DFT results

formula; symmetry; system; functional; remark; result
two-atom system of uncharged He and Re in free space; -; lowest electronic state found, spin-unrestricted; scalar-relativistic MP2; unlike r2SCAN's; number of unpaired electrons (nα − nβ) at r = 1 Å 1
gas-phase reaction CH3C(CH2)NH2 → CH2CCH2 + NH3; -; -; optB88-vdW//PBE0-D3(BJ); not checked against measurements; reaction enthalpy at 298 K 123.9 kJ mol⁻¹
zinc-blende Si0.5Ge0.5; F-43m; Cu at the Si position, an ordered alloy, charge -2, spin 1/2, about Cs symmetry, nucleus: Si with 4 Ge at 2.39 to 2.41 Å, 5.96 Å from the atom with the most spin; DD-PBE0 on HSE06 geometries; the isotropic part lacks core polarization; "isotropic hyperfine constant a(²⁹Si) -7.55 MHz; A_dip(²⁹Si) (A∥ = A_iso + 2A_dip) -1.86 MHz"
fluorinated β-Ga2O3(010), with 11.6 F per nm²; -; reaction Ga* + 3 F* → Ga vacancy + GaF3(g) at a top Ga atom (originally bonded to 3 F and 2 O), 1.37 nm² cell; RPBE//r2SCAN+rVV10; "not checked against measurements; the surface is metastable, as it has a lower form"; E_des of the etch product 2.21 eV